DFT results

With PBE, we obtain for a (11-20) slab of rhombohedral CaTlScN2 (space group R3m, #160) (film thickness 6.8 Å) an ionization potential of 3.7 eV.
Calculations on a (111) slab of L12 ScPt3 (space group Pm-3m, #221) (film thickness 9.2 Å) with AM05 (remark: doubtful: it includes the strain energy of another functional's geometry) yield a surface energy of 2.2 J/m².
With PBE, we obtain for a substitutional N impurity at the O site (NO) (next to 2 Zr) in tetragonal ordered Hf0.5Zr0.5O2 (space group P-4m2, #115) (substituted fraction x = 1/16) (remark: doubtful) a largest spin moment on one atom of 0.430 μB.
Calculations on InAlSb2 (space group P-4m2) with r2SCAN yield a lattice constant a of 4.496 Å and a lattice constant c of 6.372 Å.